Computed values

Mg<sub>6</sub>Ir<sub>2</sub>Ag intermetallic (P-3m1, No. 164), (0001)-oriented surface, thickness t = 8.5 Å
functional: HSE
D(E) averaged from about 0.2 eV below to about 0.2 eV above E<sub>F</sub>: 0.246 states/eV per atom

Y10Sn3As3 (P-62m), neutral Sn-on-As antisite, 32-atom cell, from the pure elements
functional: MACE-MPA-0 (machine-learned potential)
ΔE<sub>f</sub>: 0.8 eV

CoCu<sub>3</sub> intermetallic (C2/m, No. 12), (010)-oriented surface, thickness t = 4.9 Å
functional: GGA-PBEsol
D(E) averaged from about 0.2 eV below to about 0.2 eV above E<sub>F</sub>: 0.999 states/eV per atom
maximum site-projected spin moment: 1.725 Bohr magnetons

Pt<sub>2</sub>Pd<sub>3</sub>Zn<sub>2</sub> intermetallic (C2/m, No. 12)
functional: MACE-MPA-0 (machine-learned potential)
bulk modulus: 162 GPa

zinc zirconium fluoride Zn<sub>2</sub>ZrF<sub>8</sub> (C2/m, No. 12), (110)-oriented surface, thickness t = 11.2 Å
functional: vdW-DF3-opt2
ionization potential: 8.9 eV

La<sub>8</sub>Pt<sub>2</sub>Se<sub>2</sub>Te<sub>3</sub>S (C2/m, No. 12)
functional: HSE
remark: doubtful: it includes the strain energy of another functional's geometry
ΔH<sub>mix</sub> relative to La<sub>4</sub>PtSeS<sub>2</sub> (Imma) and La<sub>4</sub>PtSeTe<sub>2</sub> (Imma): 40.23 meV per atom

Ti4AlGeN2 (P-6m2)
functional: PET-OMat-S (machine-learned potential)
bulk modulus: 152 GPa

zirconium molybdenum nitride Zr<sub>3</sub>Mo<sub>3</sub>N<sub>4</sub> (R32, No. 155), neutral N vacancy (site 2 of 2), pure-element reservoirs, 40-atom supercell
functional: MS-PBEl
remark: doubtful: it includes the strain energy of another functional's geometry
ΔE<sub>f</sub>: 2.2 eV